With r²SCAN, we obtain for YCu9Si2 (I41/amd) (rich: Si) a surface formation energy of the most favourable termination of the easiest face at the Si-rich extreme of 1.44 J/m² and a work function of the most stable termination of the lowest-energy surface in the Si-rich limit of 3.75 eV.